DFT results

Within DFT (r2SCAN), Ni$_{3}$Pt [I4/mmm] (remark: without LO-TO splitting) is found to have a highest zone-center phonon of 261 cm-1.
MgMoTeO6 [P21212] was studied in r2SCAN+rVV10 (remark: without LO-TO splitting), where its highest zone-center phonon equals 979 cm-1.